According to ωB97M-V/SMD//B3LYP-D4, the 2nd TS for Ga-N cleavage with H₂PO₄⁻(aq) as the etching species and the Ga(OH)₂(H₂O)-NHGa(OH)₂(H₂O) cluster standing in for GaN (3 further explicit waters, etchant at 1 mol/L, a path on which the metal first binds the new group; at this point: Ga-N breaks) has a Ga-N WBO (bond to leaving group) of 0.12, an IAO charge on the central Ga atom of 1.32 e and a leaving-nitrogen IAO charge of -0.99 e.
According to ωB97M-V/SMD//B3LYP-D4, the third transition state in the aqueous cleavage of the Ga-N bond of Ga(OH)2(H2O)-NHGa(OH)2(H2O) (a cluster model of GaN) by HF2⁻ with NH4⁺ (3 further explicit waters, etchant at 1 mol/L, its parts already together, a path on which the metal first binds the new group; at this point: Ga-N breaks) has a Ga-N WBO (bond to leaving group) of 0.09, an IAO charge on the central Ga atom of 1.42 e and a leaving-nitrogen IAO charge of -0.99 e.
At the ωB97M-V/SMD//B3LYP-D4 level, the first transition state in the aqueous cleavage of the Ga-N bond of [Ga(OH)3-NH2]⁻ (a cluster model of GaN in an alkali) by HF2⁻ (3 further explicit waters, etchant at 1 mol/L, a path on which the metal first binds the new group; at this point: Ga-F forms) (remark: continuum solvation is poor at so high a charge) shows a Ga-N WBO (bond to leaving group) of 0.47, an IAO charge on the central Ga atom of 1.32 e, a leaving-nitrogen IAO charge of -0.80 e and a bond order (Wiberg) of the nascent Ga–F bond of 0.12.
According to ωB97M-V/SMD//B3LYP-D4, the intermediate in the aqueous cleavage of the Ga-N bond of Ga(OH)2(H2O)-NHGa(OH)2(H2O) (a cluster model of GaN) by HO2⁻ (keeping its O-O bond) (3 further explicit waters, etchant at 1 mol/L, a path on which the metal first binds the new group; at this point: with the bond whole and a new group other than water on the metal) has a Ga-N WBO (bond to leaving group) of 0.55, an IAO charge on the central Ga atom of 1.34 e and a leaving-nitrogen IAO charge of -0.95 e.